CHNH adsorbed on the (010) surface of NiSi with mixed Ni/Si termination (lattice parameters b < a < c); r2SCAN+rVV10//rev-vdW-DF2 (remark: the same calculation in rev-vdW-DF2 missed its lab check); ΔE_f (vs. CH₄(g), NH₃(g), H₂(g)): 0.71 eV
zinc-blende InSb, Sn_In defect; r2SCAN+rVV10 with HSE06 band edges + a hydrogenic model with r2SCAN's band mass (remark: an unsure finite-size correction; spin-orbit coupling matters here, and is left out; this method missed its lab check); trap level E_t − E_v (+1/0): 0.36 eV; trap depth E_c − E_t (+1/0): 0.00 eV
a-Al₂O₃ slab with 7.2 surface OH per nm², butylphosphonic acid adsorbed, slab cell with a surface area of 1.11 nm²; transition-state theory on HSE06-D3(BJ)//r2SCAN+rVV10 (remark: not checked against measurements; one patch of a glass that a learned potential made; the slab has a lower form); k_B T² d ln k_des/dT for molecular desorption at 250 °C: 2.56 eV; log10 of the rate constant for non-dissociative desorption in s⁻¹ at 150 °C: -8.4; log10 of the rate constant for non-dissociative desorption in s⁻¹ at 250 °C: -2.5; log10 of the rate constant for non-dissociative desorption in s⁻¹ at 350 °C: 1.4; log10 of the rate constant for non-dissociative desorption in s⁻¹ at 450 °C: 4.3
wurtzite GaN in P63mc, Nb on Ga's site, net spin 0 μB at charge +2 and 1 μB at charge +1; HSE06 hybrid DFT (remark: such values missed their lab check); emission FWHM at 0 K for hole capture in charge state +1: 0.46 eV
barium-doped ZrO₂, antipolar orthorhombic phase (Pbca), 3.12% of cation sites doped, 1.56% of oxygen sites vacant as compensation, on a (001) polar-phase template at -3% epitaxial strain, in its own energetically favored orientation, one Zr₃₁BaO₆₃ quasirandom configuration; HSE06 on r2SCAN+rVV10 geometries (remark: not checked against measurements); energy of the highest filled state with respect to the polar Pca2_1 film's, with the anions as the alignment reference: -0.23 eV; CBM position referenced to the CBM of the polar Pca21 film, using anion alignment: -0.19 eV
the reaction SiI* + H* → HI* + Si* on Si-terminated Mo5Si3(110); rev-vdW-DF2 (remark: not checked against measurements); ΔE_r (each adsorbed species calculated separately): 1.59 eV
surface step H₂O* + F* ⟶ HF* + OH* on tetragonal WSi₂(112) terminated by Si; harmonic transition-state theory on RPBE//rev-vdW-DF2 (remark: the surface itself rearranges); log10(k_f/s⁻¹) at 200 °C, per site at unit coverages: 5.0; log10(k_f/s⁻¹) at 300 °C, per site at unit coverages: 6.1; log10(k_f/s⁻¹) at 400 °C, per site at unit coverages: 6.8; log10 of the backward rate constant in site⁻¹ s⁻¹ at 300 °C and unit coverages: 9.1
amorphous phase of In-Ga-Zn-O with 3:1:2 cation stoichiometry, 12 O atoms (those within 4 Å of the defect) at an O vacancy (charge 0; the missing O was bonded to 2 In and 1 Ga; nearest metals In at 1.7 Å, In at 1.9 Å, Ga at 2.3 Å, In at 3.3 Å and In at 3.7 Å); r2SCAN meta-GGA (remark: not checked against measurements; a learned potential made the glass; it may ionize in a larger cell); initial-state contribution to the mean oxygen 1s binding-energy shift from the same atoms in the absence of the defect: -0.07 eV
amorphous phase of In-Ga-Zn-O with 1:1:4 cation stoichiometry, Ga atom (bonded to 4 O; 3.93 Å from the defect) at an O vacancy (charge 0; the missing O was bonded to 1 In, 1 Ga and 1 Zn; nearest metals In at 1.1 Å, Zn at 1.8 Å, Ga at 2.9 Å, Zn at 3.1 Å and Zn at 3.3 Å); r2SCAN meta-GGA (remark: not checked against measurements; a learned potential made the glass; with the core hole its sign may differ); initial-state Ga 1s core-level shift (CLS) from the mean Ga binding energy in the defect-free film: 0.17 eV; initial-state Ga 1s core-level binding energy shift relative to the same atom in the defect-free structure: 0.10 eV
a free-standing (111) film of 5 cation layers cut from monoclinic (P21/c) ZrO2, with 5 H2O taken up on each face per 49 Å² cell; r2SCAN+rVV10 (remark: not checked against measurements; some molecules are loosely bound and turn easily; sensitive to the arrangement of H; the k-mesh can miss a band edge); mean IE of the two faces: 5.53 eV; electron affinity averaged over both surfaces: 1.21 eV; calculated bandgap (counting any surface states): 4.31 eV
the gas-phase ion-pair formation e⁻ + SiPhF2 → SiF2⁻ + Ph⁺ + e⁻; ωB97M-V//ωB97X-D3(BJ) (remark: not checked against measurements); thermochemical threshold at 0 K: 9.90 eV
gaseous ReI2⁻, quintet, anion of: rhenium diiodide; ωB97X-D3(BJ); ZPE: 0.029 eV
SiH₄(ads) → SiH₃(ads) + H(ads) on Si-terminated TaSi₂(101̄2); rev-vdW-DF2 (remark: this method missed its lab check); energy barrier for the surface reaction from the adsorbed initial state: 0.05 eV; E_a,app (from the gas-phase reactant): -0.76 eV
Ge in Fd3̄m, No. 227, boron impurity on a germanium site at a pure-edge Lomer dislocation, Burgers vector 1/2⟨110⟩, line along ⟨110⟩, glide plane (001), core structure: 5/7 ring, one defect per 16.1 Å of line; r2SCAN meta-GGA (remark: the crystal between the cell's cores is strongly sheared); shortest interatomic distance from B in the bulk crystal (charge state -1): 2.15 Å; Löwdin partial charge of B in the bulk for the -1 charge state: -0.58 e
zinc blende AlN, at zero stress; r2SCAN meta-GGA; cell length a: 4.370 Å
clean (110) surface of InP following HF adsorption to a coverage of 6.1 molecules/nm², A = 1.47 nm² per surface cell; HSE06//r2SCAN+rVV10 (remark: r2SCAN+rVV10 missed its lab check on level shifts); highest occupied energy level in the top half of the slab with respect to vacuum: -6.14 eV; vacuum-referenced CBM projected on the upper half of the slab: -4.25 eV
wurtzite GaN containing 25 at.% antimony relative to total cations, 0 GPa, Ga₃₆Sb₁₂N₄₈ quasirandom supercell, single configuration, one polar domain; DFT (PBEsol) (remark: the same calculation in r2SCAN+rVV10 missed its lab check; the gap is narrow, which makes responses unsure); d31 piezoelectric coefficient: 2.1 pm/V; d15 piezoelectric coefficient: -3.2 pm/V
sp²-hybridized amorphous BN, reaction B-N + HF → B-F + H-N of one molecule with one B-N bond, attack on the B of an BN3 unit at one 1.46 Å bond chosen for a low saddle point, leaving N shared by 3 B at 95° and 139° to that bond; r2SCAN on r2SCAN+rVV10 geometries (remark: the same calculation in r2SCAN+rVV10 missed its lab check on reaction energies; the glass is a bond-switching model; other bonds change too); product-state energy with the free molecule plus empty glass as the zero of energy (negative = more stable): -2.15 eV
added zinc atom in borosilicate glass with B:Si = 4:15, total charge +2, E_F halfway between the band edges, sample mean over cells with the metal at each cell's lowest-energy site; DD-PBE0 on r2SCAN geometries (remark: not checked against measurements; the glass is a bond-switching model); solution energy relative to a free Zn atom: 0.40 eV
amorphous phase of In-Ga-Zn-O with 10:1:1 cation stoichiometry, O atom (bonded to 2 Ga and 1 Zn; 2.21 Å from the defect) at interstitial H (charge -1; as a hydroxyl; nearest metals Ga at 2.4 Å, In at 2.4 Å, Zn at 2.6 Å, In at 2.8 Å and In at 3.1 Å); r2SCAN meta-GGA (remark: such values missed their lab check; a learned potential made the glass; metals trap two of the electrons, and in HSE06 such forms are almost never as stable as charge +1; includes a lasting rearrangement of the glass); nuclear quadrupole coupling constant C_Q of ¹⁷O: 4.43 MHz; quadrupolar asymmetry: 0.27
the aqueous oxidation of the Si-Si bond of Si(OH)3-SiH3 (a cluster model of silicon) by HO2⁻, 3 further explicit waters, etchant at 1 mol/L, multistep oxidation; PBE0-D3(BJ)/SMD//B3LYP-D4 (remark: this method missed its lab check); largest free energy barrier at 25 °C measured from the reactants or any preceding minimum: 34.4 kJ mol⁻¹; base-10 logarithm of the per-bond Eyring rate in s⁻¹ at 25 °C and an etchant concentration of 1 mol L⁻¹: 6.8
isolated neutral Ne–Re atom pair, positive sign corresponds to δ+ on Re, lowest electronic state obtained; scalar-relativistic r2SCAN; net electric dipole at a pair distance of 3.25 Å: -0.31 D
WC in P-6m2, cleavage on the (0001) plane, WC-type structure, cut between atomic planes 1.42 Å apart, with C outermost on one side and W on the other; RPBE on rescaled r2SCAN geometries (remark: not checked against measurements); work of cleavage into two relaxed (1×1) surfaces: 8.79 J/m^2; unrelaxed cleavage energy (total for both faces): 10.95 J/m^2; critical stress σ_c for rigid cleavage, estimated at the r²SCAN peak-stress opening: 89.5 GPa
gas-phase dissociative ionization e⁻ + Ru(allyl)I(CO)3 → RuI(CO)3 + allyl⁺ + 2 e⁻; r2SCAN-D4//ωB97X-D3(BJ) (remark: not checked against measurements); thermochemical threshold at 0 K: 10.70 eV
β-Si3N4 in P63/m, B on Si's site next to C on Si's site, in its lowest form at each charge; DD-r2SCAN (remark: not checked against measurements); relaxation volume (charge state +1, electron reservoir at the VBM): -10.2 Å³; V_rel (q = +1, E_F = CBM): -7.9 Å³
Sn-doped SrTiO₃ perovskite (7 Sn replacing Ti per 8 f.u.), P1̄, one SQS, σ_ij = 0; DFT (PBEsol) (remark: not checked against measurements); lowest Γ-point optical phonon frequency (40-atom cell, no LO-TO splitting): 74 cm⁻¹; maximum zone-center optical frequency ω_max for the 40-atom cell excluding LO-TO splitting: 730 cm⁻¹
oxygen vacancy in amorphous In–Ga–Zn–O (In:Ga:Zn = 5:1:6), 162-atom cell, configuration 4; r2SCAN meta-GGA (remark: a learned potential made the glass; not checked against measurements); long-range migration barrier from the lowest-energy site, charge state +2: 1.30 eV
LuPt in Pnma, r2SCAN structure, axes b < c < a; DFT (PBEsol); G/A (ballistic) across (111): 0.507 ×10¹⁵ S/m²
wurtzite ZnO in P6₃mc, No. 186, S_O defect; HSE06 hybrid DFT (remark: this charge state isn't settled); d_min(S–O), q = +2: 1.70 Å; S dopant offset from the lattice site at q = +2: 0.48 Å; d_min(S–Zn), q = 0: 2.23 Å; S dopant offset from the lattice site at q = 0: 0.04 Å
the reaction SiCl2N(C(CH3)(NCH3))(CH3)* → Me-amd* + SiCl2* on Ru/Si-terminated CsCl-type RuSi(110), Me-amd: N,N'-dimethylacetamidinate; optB88-vdW//rev-vdW-DF2 (remark: not checked against measurements); ΔE_r (each adsorbed species calculated separately): 0.34 eV
organosilicate glass (SiCOH) with CH2 as a quarter of its bridges (modelled as Si32C16O48H32), one CH4 molecule, at one cell's lowest site, centred 2.69 Å from the nearest atom of the undisturbed glass, closest contact H to H 2.36 Å; rev-vdW-DF2 on r2SCAN+rVV10 geometries (remark: not checked against measurements; the glass is a bond-switching model); E_sol (vs. free gas, < 0 if bound): -0.33 eV
the gas-phase ion-pair formation e⁻ + GeF3(OH) → GeF2(OH)⁺ + F⁻ + e⁻; ωB97M-V//ωB97X-D3(BJ) (remark: not checked against measurements); thermochemical threshold at 0 K: 11.17 eV